* m-HfO2, vacancy-Sr pair (V_{O}–Sr_{Hf}), 3-coordinate O site, mean O–Hf bond length 2.08 Å, spin-only moments 0 μB (charge 0) and 1 μB (charge -1): HISS (remark: the host also self-traps holes; such values missed their lab check) vertical emission energy if radiative (hole capture at charge -1) 3.60 eV, vertical photoionization energy (hole release from charge 0) 6.46 eV
* amorphous ZrO2 MIM capacitor with Pt(111) electrodes, O atom (bonded to 3 Zr at 2.04 to 2.16 Å; 4.5 Å into the amorphous ZrO2 from the electrode's outer plane) in a stack: LAK ΔSCF on r2SCAN geometries (remark: atoms' shifts narrowly missed their lab check; one small model of the interface; the shift's zero is unsure by a few tenths of an eV) core-level O 1s binding-energy shift (relative to the mean line 3 to 5.5 Å from the metal in the amorphous ZrO2) 0.08 eV